{"formula": "Zr2MgN3", "sg": "No. 62", "xc": "r²SCAN", "Wulff shape elongation": 1.01, "equilibrium crystal shape (ECS) flatness": 1.02, "area-weighted mean surface energy from the Wulff construction [J/m2]": 1.44, "formation energy at a particle size of 5 nm [eV per atom]": -1.587, "Wulff shape sphericity Ψ": 0.82}
{"formula": "Au7V(111) surface", "sg": "No. 225", "xc": "r2SCAN+rVV10", "specific surface energy [J/m2]": 1.27}
{"formula": "Ga2BaAs2", "sg": "No. 10", "xc": "r2SCAN+rVV10", "enthalpy of formation [eV per atom]": -0.79}
{"formula": "BiPb4(0001) surface", "sg": "No. 166", "xc": "r²SCAN", "remark": "on the second side of (0001), nearest to Pb", "EFS(H2 dissociation, adjacent fragments, r²SCAN) [eV]": 1.29}
{"formula": "InTiCo2", "sg": "No. 225", "xc": "r²SCAN", "maximum on-site magnetic moment [Bohr magnetons]": 1.39, "saturation magnetic polarisation Js [T]": 0.00, "magnitude of the spin polarization at the Fermi level [%]": 0.00, "magnetic energy difference ΔE = E_other − EFM (lowest-energy other order) [meV per magnetic atom]": -74}
{"formula": "Pb2RuLa5(100) surface", "sg": "No. 55", "xc": "r2SCAN+rVV10", "electron work function [eV]": 2.59}
{"formula": "Nb3AsSe3", "sg": "P63/m", "xc": "r²SCAN", "magnetization M [μ_B/atom]": 0.00}
{"formula": "orthorhombic Y3Ge5", "xc": "r2SCAN, quasi-harmonic to first order", "average linear CTE at 300 K (r2SCAN) [×10⁻⁶ K⁻¹]": 14.3, "average linear thermal expansion coefficient from 300 to 1000 K calculated with r2SCAN [×10⁻⁶ K⁻¹]": 14.8, "r2SCAN-calculated mean Grüneisen constant at 300 K": 1.78, "r2SCAN thermal pressure coefficient at 300 K [MPa/K]": 3.30}